First-principles data

r2SCAN run on wurtzite GaN [P63mc, No. 186], lithium substitutional on gallium adjacent to a tin substitutional on gallium, lowest-energy configuration for each charge state (remark: the spin is unsure; not checked against measurements) finished: lowest principal value of the elastic dipole (positive if it expands the crystal) (charge +1, Fermi level at the valence band top) = 7.4 eV, middle principal value of the elastic dipole (positive if it expands the crystal) (charge +1, Fermi level at the valence band top) = 9.4 eV, highest principal value of the elastic dipole (positive if it expands the crystal) (charge +1, Fermi level at the valence band top) = 11.1 eV
HSE06 run on theta-Al2O3, silicon substitutional on aluminum adjacent to a silicon substitutional on aluminum, lowest-energy configuration for each charge state (remark: not checked against measurements) finished: lowest principal value of the elastic dipole (positive if it expands the crystal) (charge -2, Fermi level at the valence band top) = 11.5 eV, middle principal value of the elastic dipole (positive if it expands the crystal) (charge -2, Fermi level at the valence band top) = 11.6 eV, highest principal value of the elastic dipole (positive if it expands the crystal) (charge -2, Fermi level at the valence band top) = 37.9 eV
DD-r2SCAN run on beta-Ga2O3, calcium substitutional on gallium adjacent to a titanium substitutional on gallium, lowest-energy configuration for each charge state (remark: not checked against measurements) finished: lowest principal value of the elastic dipole (positive if it expands the crystal) (charge 0) = 14.0 eV, middle principal value of the elastic dipole (positive if it expands the crystal) (charge 0) = 16.1 eV, highest principal value of the elastic dipole (positive if it expands the crystal) (charge 0) = 19.5 eV
HSE06 run on zinc-blende GaAs [F-43m, No. 216], arsenic-on-gallium antisite adjacent to a sulfur substitutional on arsenic, lowest-energy configuration for each charge state finished: lowest principal value of the elastic dipole (positive if it expands the crystal) (charge +1, Fermi level at the valence band top) = -2.8 eV, middle principal value of the elastic dipole (positive if it expands the crystal) (charge +1, Fermi level at the valence band top) = -2.8 eV, highest principal value of the elastic dipole (positive if it expands the crystal) (charge +1, Fermi level at the valence band top) = 12.5 eV
r2SCAN run on monoclinic HfO2 [P21/c, No. 14], calcium substitutional on hafnium adjacent to a tungsten substitutional on hafnium, lowest-energy configuration for each charge state (remark: the supercell may bias an open shell's anisotropy; not checked against measurements) finished: lowest principal value of the elastic dipole (positive if it expands the crystal) (charge -2, Fermi level at the valence band top) = 4.1 eV, middle principal value of the elastic dipole (positive if it expands the crystal) (charge -2, Fermi level at the valence band top) = 5.7 eV, highest principal value of the elastic dipole (positive if it expands the crystal) (charge -2, Fermi level at the valence band top) = 15.1 eV
HSE06 run on monoclinic ZrO2, carbon substitutional on oxygen adjacent to a gallium substitutional on zirconium, lowest-energy configuration for each charge state (remark: the supercell may bias an open shell's anisotropy; not checked against measurements) finished: lowest principal value of the elastic dipole (positive if it expands the crystal) (charge +2, Fermi level at the valence band top) = -0.2 eV, middle principal value of the elastic dipole (positive if it expands the crystal) (charge +2, Fermi level at the valence band top) = 4.6 eV, highest principal value of the elastic dipole (positive if it expands the crystal) (charge +2, Fermi level at the valence band top) = 10.1 eV
DD-r2SCAN run on wurtzite AlN, calcium substitutional on aluminum adjacent to a calcium substitutional on aluminum, lowest-energy configuration for each charge state (remark: not checked against measurements) finished: lowest principal value of the elastic dipole (positive if it expands the crystal) (charge 0) = 25.1 eV, middle principal value of the elastic dipole (positive if it expands the crystal) (charge 0) = 36.9 eV, highest principal value of the elastic dipole (positive if it expands the crystal) (charge 0) = 38.5 eV
r2SCAN run on beta-SiC, aluminum substitutional on silicon adjacent to a carbon vacancy defect, lowest-energy configuration for each charge state (remark: not checked against measurements) finished: lowest principal value of the elastic dipole (positive if it expands the crystal) (charge +1, Fermi level at the valence band top) = 0.5 eV, middle principal value of the elastic dipole (positive if it expands the crystal) (charge +1, Fermi level at the valence band top) = 3.5 eV, highest principal value of the elastic dipole (positive if it expands the crystal) (charge +1, Fermi level at the valence band top) = 3.5 eV
HSE06 run on cubic Y2O3 [Ia-3, No. 206], tantalum interstitial, at the global minimum of its migration energy profile (remark: the supercell may bias an open shell's anisotropy; not checked against measurements) finished: lowest principal value of the elastic dipole (positive if it expands the crystal) (charge +2, Fermi level at the valence band top) = 10.9 eV, middle principal value of the elastic dipole (positive if it expands the crystal) (charge +2, Fermi level at the valence band top) = 10.9 eV, highest principal value of the elastic dipole (positive if it expands the crystal) (charge +2, Fermi level at the valence band top) = 14.8 eV